Calculated properties

With B2GP-PLYP-D3(BJ)//ωB97X-D3(BJ), we obtain for the gas-phase dissociative ionization e⁻ + SiF(NMe2)2 → SiF(NMe2) + NMe2⁺ (rearranged) + 2 e⁻ (remark: not checked against measurements) a 0 K thermochemical limit for the reaction of 7.65 eV.
With B2GP-PLYP-D3(BJ)//ωB97X-D3(BJ), we obtain for the gas-phase dissociative electron attachment e⁻ + Cu(acac)(NMe3) → Cu(NMe3) + acac⁻ (acac: acetylacetonato) (remark: not checked against measurements) a 0 K thermochemical limit for the reaction of 1.46 eV.
Calculations on the gas-phase dissociative ionization e⁻ + Hf(NMe2)3(OAc) → Hf(NMe2)3⁺ + OAc + 2 e⁻ with B2GP-PLYP-D3(BJ)//ωB97X-D3(BJ) (remark: not checked against measurements) yield a 0 K thermochemical limit for the reaction of 11.12 eV.
Calculations on the gas-phase dissociative electron attachment e⁻ + Al(OH)(Me-amd)2 → Al(Me-amd)2 + OH⁻ (Me-amd: N,N'-dimethylacetamidinato) with B2GP-PLYP-D3(BJ)//ωB97X-D3(BJ) (remark: not checked against measurements) yield a 0 K thermochemical limit for the reaction of 3.93 eV.
Calculations on the gas-phase dissociative ionization e⁻ + tmeda → (CH3)2NCH2CH2 + NMe2⁺ (rearranged) + 2 e⁻ (parent molecule: tetramethylethylenediamine) with CCSD(T)//ωB97X-D3(BJ) yield a 0 K thermochemical limit for the reaction of 9.04 eV.
With B2GP-PLYP-D3(BJ)//ωB97X-D3(BJ), we obtain for the gas-phase dissociative electron attachment e⁻ + Ni(dmae)2 → Ni(dmae) + dmae⁻ (dmae: 2-dimethylaminoethoxo) (remark: not checked against measurements; spin-contaminated; an electronic state is unsure) a 0 K thermochemical limit for the reaction of 3.50 eV.
Calculations on the gas-phase dissociative ionization e⁻ + Mg(OH)(acac) → Mg(acac) + OH⁺ + 2 e⁻ (acac: acetylacetonato) with CCSD(T)//ωB97X-D3(BJ) (remark: not checked against measurements) yield a 0 K thermochemical limit for the reaction of 17.88 eV.
With r2SCAN-D4//ωB97X-D3(BJ), we obtain for the gas-phase dissociative ionization e⁻ + TeMe(OtBu) → Te(OtBu) + CH3⁺ + 2 e⁻ (remark: not checked against measurements) a 0 K thermochemical limit for the reaction of 12.18 eV.
Calculations on the gas-phase dissociative electron attachment e⁻ + Nb(SH)5 → Nb(SH)4 + SH⁻ with CCSD(T)//ωB97X-D3(BJ) (remark: not checked against measurements) yield a 0 K thermochemical limit for the reaction of -0.17 eV.
With B2GP-PLYP-D3(BJ)//ωB97X-D3(BJ), we obtain for the gas-phase ion-pair formation e⁻ + Pt(vtms)(CO)2 → Pt(CO)2⁻ + SiMe3(vinyl)⁺ + e⁻ (vtms: vinyltrimethylsilane) (remark: not checked against measurements) a 0 K thermochemical limit for the reaction of 9.67 eV.
Calculations on the gas-phase dissociative ionization e⁻ + IrCp(NH3) → IrCp⁺ + NH3 + 2 e⁻ with CCSD(T)//ωB97X-D3(BJ) (remark: not checked against measurements) yield a 0 K thermochemical limit for the reaction of 8.06 eV.
With PBE0-D3(BJ)//ωB97X-D3(BJ), we obtain for the gas-phase dissociative ionization e⁻ + PMe2(SiMe3) → PMe(SiMe3) + CH3⁺ + 2 e⁻ (remark: not checked against measurements) a 0 K thermochemical limit for the reaction of 12.96 eV.